Simulation summary

## intermetallic Lu₂Ni₂In, (100) film, thickness of about 7 Å, with substitution of the outermost Lu by Sc
HSE06 results
vacuum work function: 3.09 eV

## ScPtAgIn, (110) film, about 12 Å thick
HSE06 results
vacuum work function: 4.11 eV

## intermetallic RhPt₂Ni₂Al₅, (110) film, ≈8-Å-thick layer with the outermost Pt substituted by Ir, indices in the ordered crystal's lattice basis
HSE06 results
vacuum work function: 4.84 eV

## MoPd3 (I4/mmm), (100) surface, 5.7 Å film
r2SCAN results
vacuum work function: 4.70 eV

## intermetallic Nb₄Ru (C2/m), (001) facet, 8.5 Å thick film
PBEsol results
vacuum work function: 3.77 eV

## CaMgZn2Al (I-4m2), (100) surface, 12.6 Å film
LDA results
vacuum work function: 3.80 eV

## NiSe2 (P-3m1), sheet, 5 layers
r2SCAN results
vacuum work function: 5.22 eV

## Y₄C₂Te, (11-20) film, ≈7-Å-thick layer with the outermost Te substituted by S, indices in the ordered crystal's lattice basis
r2SCAN results
vacuum work function: 2.64 eV

## intermetallic VW₈ (I4/mmm), (100) facet, 18.8 Å thick film
PBEsol results
vacuum work function: 4.32 eV

## intermetallic TaCu₂Al (P4mm), (110) facet, 9.9 Å thick film
WC results
vacuum work function: 4.19 eV

## intermetallic Y₃Pt₂Ga₄ (C2/m), (001) facet, 15.4 Å thick film
PBEsol results
vacuum work function: 4.00 eV

## TiIr8 (I4/mmm), (110) surface, 23.0 Å film
LDA results
vacuum work function: 5.04 eV

## intermetallic ScPt₂Zn (I4̄m2), (100) facet, 3.8 Å thick film
SCAN+rVV10 results
vacuum work function: 3.63 eV

## intermetallic AgAl, (100) film, approximately 9 Å thick, {110} in cubic notation, with indium replacing the outermost aluminum
vdW-DF2 results
vacuum work function: 4.49 eV

## In2BSb3 (I-4m2), (100) surface, 8.5 Å film
PBEsol results
vacuum work function: 4.34 eV

## chromium manganese selenide (CrMnSe₄), neutral antisite Mn on the Cr sublattice in a sheet, 36-atom supercell
PBEsol results
vacuum work function: 5.25 eV

## intermetallic Zr₂PdGa (P4/mmm), (110) facet, 8.5 Å thick film
PBEsol results
vacuum work function: 3.85 eV

## intermetallic Ta₂Nb₂Mn (I4/mmm), (101) facet, 12.4 Å thick film
HISS results
vacuum work function: 3.36 eV

## SnGeSe₂, substitutional Bi impurity at the Se site (next to 2 Ge and 1 Sn) in a sheet, substitution level 1/16
HSE06 results
remark: doubtful: it relaxed to a cell whose proportions differ from the given one's by over 8%
vacuum work function: 4.08 eV

## barium arsenide (Ba₂As), (100) film, roughly 10 angstroms thick
optB88-vdW results
remark: doubtful
vacuum work function: 2.33 eV

## La₂SbTe₃ (P4/nmm), (100) facet, 11.1 Å thick film
PBEsol results
vacuum work function: 4.52 eV

## tungsten molybdenum germanide (WMoGe₄) (P4/mmm), (110) facet, 4.7 Å thick film
vdW-DF3-opt1 results
vacuum work function: 4.75 eV

## Sr₆GeN₂ (C2/m), (010) facet, 10.5 Å thick film
HSEsol results
vacuum work function: 2.55 eV

## intermetallic Ti₄In (Immm), (010) facet, 7.8 Å thick film
HSE06 results
vacuum work function: 3.61 eV